DFT results

- BaSrAuN (Cmcm): r²SCAN + spin-orbit coupling (remark: The undoped crystal's own electrons and holes change the coefficient by 10 μV/K or more up to 10¹⁹ per cm³ at 300 K, up to 10²⁰ at 600 K and up to 10²¹ at 900 K, and the second set's often at heavier doping and lower temperature too. Those values, of which some even have their sign reversed, hang on the gap, and on giving electrons and holes the same relaxation time. r2SCAN usually makes a gap too narrow. HSE06 gives these bands a gap of 0.13 eV) intrinsic carrier conc. (T = 300 K) 9.7e+17 cm^-3, intrinsic carrier conc. (T = 600 K) 1.8e+19 cm^-3, intrinsic carrier conc. (T = 900 K) 6.8e+19 cm^-3
- Ti2ReB2 (P4/mbm): r²SCAN + spin-orbit coupling (remark: The undoped crystal's own electrons and holes change the coefficient by 10 μV/K or more up to 10²¹ per cm³ at 300 K, up to 10²¹ at 600 K and up to 10²¹ at 900 K, and the second set's often at heavier doping and lower temperature too. Those values hang on the overlap, and on giving electrons and holes the same relaxation time. r2SCAN can close a real gap. HSE06 gives these bands no gap) intrinsic carrier conc. (T = 300 K) 8.1e+21 cm^-3, intrinsic carrier conc. (T = 600 K) 8.1e+21 cm^-3, intrinsic carrier conc. (T = 900 K) 8.1e+21 cm^-3
- MgZnSnSe4 (I-4): r²SCAN + spin-orbit coupling intrinsic carrier conc. (T = 900 K) 2e+15 cm^-3
- Pt2NiGe (Fmmm): HSE06 + spin-orbit coupling intrinsic carrier conc. (T = 300 K) 5e+20 cm^-3, intrinsic carrier conc. (T = 600 K) 6.4e+20 cm^-3, intrinsic carrier conc. (T = 900 K) 8.4e+20 cm^-3